Calculated properties

formula  symmetry  case  theory  remark  result
ScPd6Sb  #123  neutral Sc vacancy, supercell size: 32 atoms, reference: pure elements  SevenNet-l3i5 (machine-learned potential)  -  formation energy E_f 4.03 eV
CaLaInGa  F-43m  (110) surface, 8.0 Å film  HSE06  -  electronic density of states near the Fermi level (within about 0.2 eV) 0.471 states/eV per atom
K3Na3Nb8P5O35  #155  -  LDA  -  electronic density of states near the Fermi level (within about 0.4 eV) 0.152 states/eV per atom
Hf3TiSe8  P1  -  r2SCAN  -  hole effective mass (harmonic mean over directions) 0.295 m0; mixing energy relative to HfSe2 and TiSe2 in the Pca21 structure 8.127 meV per atom
Ca4YIn5  P4/mmm  (110) surface, 8.0 Å film  HISS  doubtful: it includes the strain energy of another functional's geometry  surface energy 0.75 J/m^2
CuPbF6  #2  Au atom occupying a Cu lattice site, 1/4 substitution  HSE06  doubtful: the run may have ended in a false, metastable or unconverged electronic or spin state  total spin magnetic moment of the cell 1.999 μB
CuCr5Se8  #119  neutral Cr vacancy (6-fold site), simulation box of 28 atoms  PBEsol  -  electronic density of states near the Fermi level (within about 0.4 eV) 0.376 states/eV per atom; spin polarisation of the electronic states near the Fermi level 79.72 %; total spin magnetic moment of the cell 24 μB; max. atomic spin moment m_s 2.965 μB
TaNbV2O6  R3  Mo substituting for V (site 1 of 2), 1 in 8  r2SCAN  -  electronic density of states near the Fermi level (within about 0.4 eV) 0.296 states/eV per atom; spin polarisation of the electronic states near the Fermi level -11.92 %; total spin magnetic moment of the cell 15 μB; max. atomic spin moment m_s 2.162 μB
TiAuAl  #107  (110) surface, thickness t = 8.3 Å  PBEsol  -  surface energy 1.63 J/m^2
ThOPo  #129  -  r2SCAN+D3(BJ)  -  m_e* 0.46 m0
Cu3AgSb4  Cm  -  PBEsol  -  D_calc 8.474 g/cm3; mean NN distance 2.636 angstrom; unit-cell parameter a 7.774 angstrom; unit cell dimension b 7.996 angstrom; cell parameter along the c axis 5.344 angstrom; cell angle beta (conventional cell) 112.0 degrees
TaRuRhGe  #119  (100) surface, thickness t = 8.0 Å  PET-OMat-S (machine-learned potential)  -  surface energy 2.09 J/m^2